First-principles data

compound  case  theory  remark  adsorption energy before reaction (negative if bound) [eV]  reaction energy (from the separated reactants to the separated products) [eV]  reaction energy (from the separated reactants to the separated products, at the best site found) [eV]  reaction energy (from the separated reactants to the adsorbed products, before desorption) [eV]  desorption energy of the gaseous product [eV]
α-cristobalite SiO2(101) with 4.9 single silanols per nm²  reaction O-Ti(C5Me5)(OMe)2* + H2O → O-Ti(C5Me5)(OH)(OMe)* + MeOH (co-reactant's ligand exchange; following O-H* + Ti(C5Me5)(OMe)3 → O-Ti(C5Me5)(OMe)2* + MeOH; the grafted Ti is bonded to one O of the surface), 1.63 nm² cell  RPBE//r2SCAN+rVV10  not checked against measurements  -0.29  0.02  -0.14  0.69  -0.67